[r²SCAN] orthorhombic perovskite SrNbO3: absolute reflectance anisotropy between polarizations at 633 nm = 5 points, avg. imaginary dielectric constant from band-to-band transitions (800–2500 nm) = 0.3, average 700–1350 nm optical absorption per particle volume for a small spherical nanoparticle in water = 52.0 μm² per μm³, average 400–700 nm optical absorption per particle volume for a small spherical nanoparticle in water = 10.2 μm² per μm³
[PET-OMAD, anharmonic (SCPH), on a structure that the potential relaxed and DFT didn't] CaCd(CN2)2 (space group R-3m, rhombohedral), temperature: 300: MLIP-based SCPH anharmonicity σ at T = 300 K excluding zero-point fluctuations = 0.27
[phonons at Γ and the response to a field (r2SCAN)] lead orthoarsenate (space group P2_1/c, monoclinic), temperature: 900, bands: hse06, carriers: electrons, doping: 19: εs (AMSET input) = 29.7, effective polar phonon frequency in energy units = 33 meV
[HSE] Tl2SrTe2 (space group P-3m1, trigonal): n-type Fermi surface complexity factor Nv*K* from HSE06 = 1.9, HSE06 electron effective mass along the lightest direction = 0.40 m0, effective mass m* of electrons along the axis of largest mass from the HSE06 hybrid functional = 0.42 m0, minimum vertical separation between the two lowest conduction bands near the CBM (HSE06) = 1.19 eV, assured HSE06 conduction-band complexity factor = 1.9, assured electron density-of-states effective mass (HSE06) = 0.63 m0